DFT results

Task: estimate the r2SCAN+rVV10 result for vanadium antimonate (VSbO4) in C2/c.
Answer: lowest optical phonon frequency at Γ -67 cm⁻¹ and highest optical phonon frequency for q → 0 including the nonanalytic term 990 cm⁻¹

Task: estimate the r2SCAN+rVV10 result for RbLuHfO4 in P2/m.
Answer: lowest optical phonon frequency at Γ 43 cm⁻¹ and highest optical phonon frequency for q → 0 including the nonanalytic term 612 cm⁻¹

Task: estimate the r2SCAN+D4 result for scandium sesquioxide (Sc2O3) in R-3c.
Answer: lowest optical phonon frequency at Γ 212 cm⁻¹, highest optical phonon frequency for q → 0 including the nonanalytic term 735 cm⁻¹ and smallest eigenvalue of the total (electronic + ionic) static dielectric tensor 17.85

Task: estimate the r2SCAN+rVV10 result for simmonsite (Na2LiAlF6).
Answer: lowest optical phonon frequency at Γ 100 cm⁻¹ and highest optical phonon frequency for q → 0 including the nonanalytic term 707 cm⁻¹

Q: What does r2SCAN+rVV10 give for GaAlAs2 in P-4m2?
A: The lowest optical phonon frequency at Γ is 75 cm⁻¹ and the highest optical phonon frequency for q → 0 including the nonanalytic term is 398 cm⁻¹.

Task: estimate the r2SCAN+rVV10 result for PbSnS2 in P2_1/m.
Answer: lowest optical phonon frequency at Γ 29 cm⁻¹ and highest optical phonon frequency for q → 0 including the nonanalytic term 279 cm⁻¹

Task: estimate the r2SCAN+rVV10 result for Hg2Mo4Te3Se5 in Pm.
Answer: lowest optical phonon frequency at Γ 14 cm⁻¹ and highest optical phonon frequency for q → 0 including the nonanalytic term 336 cm⁻¹

Task: estimate the r2SCAN+rVV10 result for RbAgSe in Pnma.
Answer: lowest optical phonon frequency at Γ 15 cm⁻¹ and highest optical phonon frequency for q → 0 including the nonanalytic term 262 cm⁻¹

Q: What does r2SCAN+rVV10 give for bismuth oxysulphide (Bi2O2S) in Cmce?
A: The lowest optical phonon frequency at Γ is -4 cm⁻¹ and the highest optical phonon frequency for q → 0 including the nonanalytic term is 544 cm⁻¹.

Q: What does r2SCAN+rVV10 give for NaAsTe2 in R-3m?
A: The lowest optical phonon frequency at Γ is 70 cm⁻¹ and the highest optical phonon frequency for q → 0 including the nonanalytic term is 197 cm⁻¹.

Task: estimate the r2SCAN+rVV10 result for CaSn2N2 in P-3m1.
Answer: lowest optical phonon frequency at Γ 68 cm⁻¹ and highest optical phonon frequency for q → 0 including the nonanalytic term 571 cm⁻¹

Task: estimate the r2SCAN+rVV10 result for KAuSe in Cmcm.
Answer: lowest optical phonon frequency at Γ 24 cm⁻¹ and highest optical phonon frequency for q → 0 including the nonanalytic term 245 cm⁻¹

Task: estimate the r2SCAN+rVV10 result for Be(BF4)F in P2_1.
Answer: lowest optical phonon frequency at Γ 58 cm⁻¹ and highest optical phonon frequency for q → 0 including the nonanalytic term 1392 cm⁻¹

Q: What does r2SCAN+rVV10 give for Sr4Sb2O in I4mm?
A: The lowest optical phonon frequency at Γ is 53 cm⁻¹, the highest optical phonon frequency for q → 0 including the nonanalytic term is 347 cm⁻¹ and the average frequency of the IR-active modes is 67 cm⁻¹.

Q: What does r2SCAN+rVV10 give for HgAsO3 in P-31m?
A: The lowest optical phonon frequency at Γ is 31 cm⁻¹ and the highest optical phonon frequency for q → 0 including the nonanalytic term is 757 cm⁻¹.

Q: What does r2SCAN+rVV10 give for KI2O5F in Pc?
A: The lowest optical phonon frequency at Γ is 48 cm⁻¹, the highest optical phonon frequency for q → 0 including the nonanalytic term is 875 cm⁻¹ and the average frequency of the IR-active modes is 101 cm⁻¹.

Q: What does r2SCAN+rVV10 give for cadmium indium telluride (CdIn2Te4) in I4/m?
A: The lowest optical phonon frequency at Γ is 46 cm⁻¹ and the highest phonon frequency is 192 cm⁻¹.

Q: What does r2SCAN give for La2Ni2I in P6_3/mmc?
A: The lowest optical phonon frequency at Γ is -46 cm⁻¹ and the maximum phonon frequency ω_max at the Gamma point (no NAC) is 211 cm⁻¹.

Q: What does r2SCAN+rVV10 give for SnICl in Pnma?
A: The lowest optical phonon frequency at Γ is 21 cm⁻¹, the highest optical phonon frequency for q → 0 including the nonanalytic term is 248 cm⁻¹ and the average frequency of the IR-active modes is 48 cm⁻¹.

Task: estimate the r2SCAN+rVV10 result for LaGa2 in P6/mmm.
Answer: lowest optical phonon frequency at Γ 67 cm⁻¹ and maximum phonon frequency ω_max at the Gamma point (no NAC) 250 cm⁻¹

Q: What does r2SCAN+rVV10 give for BeAl2Po4 in I-4?
A: The lowest optical phonon frequency at Γ is 55 cm⁻¹ and the highest optical phonon frequency for q → 0 including the nonanalytic term is 440 cm⁻¹.

Task: estimate the r2SCAN+rVV10 result for LiAl2Se3I in Cm.
Answer: lowest optical phonon frequency at Γ 38 cm⁻¹, highest optical phonon frequency for q → 0 including the nonanalytic term 428 cm⁻¹ and average frequency of the IR-active modes 142 cm⁻¹

Q: What does r2SCAN+rVV10 give for RbLiBeF4 in P63?
A: The lowest optical phonon frequency at Γ is 63 cm⁻¹ and the highest optical phonon frequency for q → 0 including the nonanalytic term is 900 cm⁻¹.

Task: estimate the r2SCAN+rVV10 result for GaAlF6 in Imma.
Answer: lowest optical phonon frequency at Γ 135 cm⁻¹ and highest optical phonon frequency for q → 0 including the nonanalytic term 734 cm⁻¹

Task: estimate the r2SCAN+rVV10 result for Li2Si5O11 in C2.
Answer: lowest optical phonon frequency at Γ 67 cm⁻¹ and highest optical phonon frequency for q → 0 including the nonanalytic term 1258 cm⁻¹

Q: What does r2SCAN+rVV10 give for NaYHgS3 in P2_1/m?
A: The lowest optical phonon frequency at Γ is 39 cm⁻¹ and the highest optical phonon frequency for q → 0 including the nonanalytic term is 411 cm⁻¹.

Q: What does r2SCAN+rVV10 give for KB2F7 in Pc?
A: The lowest optical phonon frequency at Γ is 36 cm⁻¹ and the highest optical phonon frequency for q → 0 including the nonanalytic term is 1336 cm⁻¹.

Q: What does r2SCAN+rVV10 give for Pb2SnF6 in Cmcm?
A: The lowest optical phonon frequency at Γ is 49 cm⁻¹, the highest optical phonon frequency for q → 0 including the nonanalytic term is 431 cm⁻¹ and the smallest eigenvalue of the total (electronic + ionic) static dielectric tensor is 13.04.

Task: estimate the r2SCAN+rVV10 result for antimony selenide iodide (SbSeI) in Pnma.
Answer: lowest optical phonon frequency at Γ 25 cm⁻¹ and highest optical phonon frequency for q → 0 including the nonanalytic term 223 cm⁻¹

Q: What does r2SCAN+rVV10 give for monoclinic silicon monoarsenide in C2/m?
A: The lowest optical phonon frequency at Γ is 68 cm⁻¹ and the highest optical phonon frequency for q → 0 including the nonanalytic term is 521 cm⁻¹.

Task: estimate the r2SCAN+rVV10 result for TlPbOF in Pmc21.
Answer: lowest optical phonon frequency at Γ 38 cm⁻¹, highest optical phonon frequency for q → 0 including the nonanalytic term 550 cm⁻¹ and smallest eigenvalue of the total (electronic + ionic) static dielectric tensor 10.05

Task: estimate the r2SCAN+rVV10 result for NaNbBr2Cl6 in P-1.
Answer: lowest optical phonon frequency at Γ -30 cm⁻¹ and highest optical phonon frequency for q → 0 including the nonanalytic term 389 cm⁻¹